Computed values

Within r²SCAN on HSE06 geometries, interstitial O next to interstitial O in cubic Y2O3 in Ia-3 (charge -1, spin 1/2, about C1 symmetry) (remark: this charge is never the stable one) is found to have a total spin-up minus spin-down population of the O atoms of 1.00 electrons and a total spin-up minus spin-down population of the Y atoms of 0.00 electrons.
Within PBEsol on HSE06 geometries, Zn on Zr's site in monoclinic ZrO2 in P21/c (charge -1, spin 1/2, about C1 symmetry) (remark: this charge is never the stable one) is found to have a total spin-up minus spin-down population of the O atoms of 1.01 electrons, a total spin-up minus spin-down population of the Zn atoms of 0.01 electrons and a total spin-up minus spin-down population of the Zr atoms of -0.03 electrons.